Computed values

| Formula | Space group | System | experiment | Theory | Remark | Result |
|---|---|---|---|---|---|---|
| cubic tin disulfide (SnS$_2$) | #227 | - | SnS2 (P-3m1): formation enthalpy -153.6 kJ/mol, or -0.5307 eV/atom (298 K) | GGA-PBEsol | - | formation energy from the elements -0.43 eV atom⁻¹ |
| monoclinic In$_3$GaSe$_2$S$_2$ | #8 | neutral missing In atom ($\mathrm{v_{In}}$) (next to 1 In, 2 S and 1 Se), 24-atom cell, from the pure elements | - | rVV10 | - | defect formation enthalpy ΔH$_f$ 3.13 eV |
| tetragonal MoFe$_2$Pt$_3$ | #123 | - | - | TM | - | near-Fermi-level density of states (DOS, window half-width ≈ 0.4 eV) 0.713 states/eV per atom; spin polarization near E$_F$ -21.91 %; highest spin moment of any atom 3.030 μB |
| Ti4CuAl | P4/mmm | neutral Al-on-Cu antisite, 24-atom cell, from the pure elements | - | MACE-MPA-0 (machine-learned potential) | - | defect formation enthalpy ΔH$_f$ -0.35 eV |
| MgFeRh4Al2 | P4/mmm | neutral Fe vacancy, 32-atom cell | - | PBEsol+DMFT | - | maximum PM-phase persistent d-shell moment 2.947 μB; instantaneous d-shell moment (maximum over sites) 3.094 μB |
| TiVMo2N4 | P3m1 | (11-20) surface, 7.0 Å film | - | AM05 | doubtful: it includes the strain energy of another functional's geometry | surface energy γ 2.79 J m⁻² |
| orthorhombic cesium permanganate(001) surface | - | 7.9 Å film | - | DFT-LDA | - | computed bandgap energy 2.40 eV |
| trigonal Ru$_3$P$_2$ | #164 | neutral antisite Ru on the P sublattice ($\mathrm{Ru_{P}}$), 30-atom cell, P-rich | - | PET-OMAD-S (machine-learned potential) | - | defect formation enthalpy ΔH$_f$ 4.67 eV |
| tetragonal BaPbCl$_4$ | #123 | - | - | r2SCAN meta-GGA | - | unit-cell parameter a 5.059 Å; c-axis length 7.187 Å |
| tetragonal Mg$_2$FePd$_9$ | #123 | neutral antisite Mg on the Pd sublattice ($\mathrm{Mg_{Pd}}$) (site 3 of 4), 48-atom cell, from the pure elements | - | GGA-PBEsol | - | defect formation enthalpy ΔH$_f$ -0.84 eV |
| monoclinic AgCrO$_3$F | #12 | P atom occupying an O lattice site ($\mathrm{P_{O}}$) (1-fold site), 1 in 12 | - | DD-RSH-CAM | doubtful: the cells may be in different spin or electronic states, so their differences needn't come from the stated change | computed max. energy gap near E$_F$ 2.114 eV; computed HOMO-LUMO energy gap ΔE$_{HL}$ 2.114 eV; highest spin moment of any atom 1.356 μB |
| CrRh2Se4 | P-1 | Ir substituting for Rh, 1 in 8 | - | HISS | - | total spin moment m$_s$ of the cell 0.000 μB; highest spin moment of any atom 3.613 μB |